Compound	Case	Functional	Remark	Result
an extra In atom in amorphous Ru50Zr50	relaxed from the largest voids, mean over sites	PBEsol on r²SCAN geometries	not checked against measurements; a learned potential made the glass; a lower path may be missing; some hops end in hardly any well	solution energy at the easiest hop's saddle (against bulk In) 1.71 eV
an extra Bi atom in amorphous Ru50Ti50	relaxed from the largest voids, mean over sites	PBEsol on r²SCAN geometries	not checked against measurements; a learned potential made the glass; other atoms move most in some hops	solution energy at the easiest hop's saddle (against bulk Bi) 1.93 eV
Ge interstitial in a-Zr41Si11N48	relaxed from the largest voids, site-averaged	DFT-r2SCAN	this method missed its lab check; a learned potential made the glass; an estimate, as the glass settled further at some sites; single hops understate the barrier to diffusion	solution energy at the easiest hop's saddle (against bulk Ge) 1.39 eV
In interstitial in a-Ti37Al27C36	relaxed from the largest voids, site-averaged	RPBE on r²SCAN geometries	the same calculation in r2SCAN missed its lab check; a learned potential made the glass; other atoms move most in some hops; an estimate, as the glass settled further at some sites; single hops understate the barrier to diffusion	solution energy at the easiest hop's saddle (against bulk In) 2.58 eV
Sb interstitial in a-Ru80P20	relaxed from the largest voids, site-averaged	RPBE on r²SCAN geometries	not checked against measurements; a learned potential made the glass; other atoms move most in some hops	solution energy at the easiest hop's saddle (against bulk Sb) 2.33 eV
Sn interstitial in a-NbN	relaxed from the largest voids, site-averaged	RPBE on r²SCAN geometries	the same calculation in r2SCAN missed its lab check; a learned potential made the glass; an estimate, as the glass settled further at some sites; the glass settled further at some sites; single hops understate the barrier to diffusion	solution energy at the easiest hop's saddle (against bulk Sn) 3.92 eV
Si interstitial in a-Ti37Al27C36	relaxed from the largest voids, site-averaged	RPBE on r²SCAN geometries	the same calculation in r2SCAN missed its lab check; a learned potential made the glass; an estimate, as the glass settled further at some sites; single hops understate the barrier to diffusion	solution energy at the easiest hop's saddle (against bulk Si) 1.42 eV
an extra Y atom in amorphous Zr41Si11N48	relaxed from the largest voids, mean over sites	PBEsol on r²SCAN geometries	the same calculation in r2SCAN missed its lab check; a learned potential made the glass; other atoms move most in some hops; an estimate, as the glass settled further at some sites; single hops understate the barrier to diffusion	solution energy at the easiest hop's saddle (against bulk Y) 0.24 eV
La interstitial in a-Zr41Si11N48	relaxed from the largest voids, site-averaged	RPBE on r²SCAN geometries	the same calculation in r2SCAN missed its lab check; a learned potential made the glass; other atoms move most in some hops; an estimate, as the glass settled further at some sites; single hops understate the barrier to diffusion	solution energy at the easiest hop's saddle (against bulk La) 1.61 eV
Ga interstitial in a-Ru72B28	relaxed from the largest voids, site-averaged	PBEsol on r²SCAN geometries	not checked against measurements; a learned potential made the glass; other atoms move most in some hops	solution energy at the easiest hop's saddle (against bulk Ga) 1.79 eV
Re interstitial in a-Ni55W45	relaxed from the largest voids, site-averaged	RPBE on r²SCAN geometries	not checked against measurements; a learned potential made the glass; other atoms move most in some hops	solution energy at the easiest hop's saddle (against bulk Re) 2.67 eV
V interstitial in a-Ta36Si14N50	relaxed from the largest voids, site-averaged	RPBE on r²SCAN geometries	the same calculation in r2SCAN missed its lab check; a learned potential made the glass; the glass settled further at some sites; other atoms move most in some hops; an estimate, as the glass settled further at some sites; single hops understate the barrier to diffusion	solution energy at the easiest hop's saddle (against bulk V) 0.96 eV